Calculated properties

the reaction CH3OH* → CH3* + OH* on Ru(0001) precovered with 1.3 dmpd per nm² (1.59 nm² cell, dmpd: 2,4-dimethylpentadienyl) was studied in RPBE//rev-vdW-DF2 (remark: not checked against measurements), where its reaction energy (each species adsorbed separately) equals -0.46 eV.

The reaction Si-O + H2 → Si-H + H-O of one molecule with one Si-O bond in MgSiO3 glass (single typical site, bond length 1.63 Å, target Si coordination: 4 O, leaving O coordination: 1 Si and 2 Mg, angles to the bond at O: 117°, 125°) was studied in rev-vdW-DF2 on r2SCAN+rVV10 geometries (remark: the same calculation in r2SCAN+rVV10 missed its lab check on reaction energies; a learned potential made the glass; other bonds change too; the search is unsure in glasses with a metal), where its reaction energy (from the free gas and the empty glass, negative if favourable) equals 1.85 eV.

CH3NH2(ads) → CH3NH(ads) + H(ads) on Al-terminated Ni2Al3(10-11) was studied in r2SCAN+rVV10//rev-vdW-DF2 (remark: not checked against measurements), where its reaction energy (each species adsorbed separately) equals -0.89 eV.

the reaction Ta((CH3)3CN)(N(CH3)2)(NH)* + H* → Ta((CH3)3CN)(NH)* + HN(CH3)2* on N-terminated ε-TaN(10-11) was studied in RPBE//rev-vdW-DF2 (remark: this method puts whole depositions too far uphill), where its reaction energy (each species adsorbed separately) equals 1.18 eV.

the elementary step Al(CH3)ClF* → AlClF* + CH3* on the Al-terminated D0₂₃-ZrAl3(110) slab was studied in rev-vdW-DF2 (remark: this method puts whole depositions too far uphill), where its reaction energy (each species adsorbed separately) equals 0.40 eV.

Within r2SCAN on r2SCAN+rVV10 geometries, the reaction La-O + HCl → La-Cl + H-O of one molecule with one La-O bond in La2Hf2O7 glass (at a representative 2.55 Å La–O bond, with the attacked La coordinated by 8 O, and the leaving O by 1 Hf and 3 La at 101°, 111° and 115° to that bond) (remark: the same calculation in r2SCAN+rVV10 missed its lab check on reaction energies; a learned potential made the glass; other bonds change too; the search is unsure in glasses with a metal; the molecule falls apart with no barrier; the attacked bond doesn't fully break; includes a lasting rearrangement of the glass) is found to have a reaction energy (from the free gas and the empty glass, negative if favourable) of 0.10 eV.

the reaction SiClCH3* → CH3* + SiCl* on Si/Ti-terminated C54-TiSi2(131) (axes a < b < c) was studied in optB88-vdW//rev-vdW-DF2 (remark: not checked against measurements), where its reaction energy (each species adsorbed separately) equals 0.17 eV.

Within r2SCAN+rVV10//rev-vdW-DF2, the surface dissociation step HfHF* + * → HfF* + H* on Hf/N-terminated HfN(100) (remark: this method puts whole depositions too far uphill) is found to have a reaction energy (each species adsorbed separately) of 0.83 eV.

The reaction La-O + HCl → La-Cl + H-O of one molecule with one La-O bond in LaAlO3 glass (minimum over the sampled bonds of this type) was studied in r2SCAN+rVV10 (remark: this method missed its lab check on reaction energies; a learned potential made the glass; the search is unsure in glasses with a metal), where its reaction energy (from the free gas and the empty glass, negative if favourable) equals -1.58 eV.

Within optB88-vdW//rev-vdW-DF2, the reaction CH2NH* → CH2* + NH* on Si/Ti-terminated Ti5Si3(0001) (remark: not checked against measurements; the program warned about an electronic state) is found to have a reaction energy (each species adsorbed separately) of -1.65 eV.

the reaction CuI* + Al* → AlI* + Cu* on Al/Cu-terminated η2-CuAl(001) (axes b < c < a) was studied in optB88-vdW//rev-vdW-DF2 (remark: this method puts whole depositions too far uphill), where its reaction energy (each species adsorbed separately) equals 0.41 eV.

the reaction NH2* → NH* + H* on Si-terminated tetragonal WSi2(112) precovered with 14.5 Si per nm² (1.24 nm² cell) was studied in rev-vdW-DF2 (remark: not checked against measurements; the surface itself rearranges; an adsorbed state may be short-lived; the search may have missed a lower arrangement of the layer), where its reaction energy (each species adsorbed separately) equals -0.61 eV.